DFT results

orthorhombic Ba2Ge2TeO9 (I222, No. 23) / r²SCAN / low-frequency dielectric constant 11.8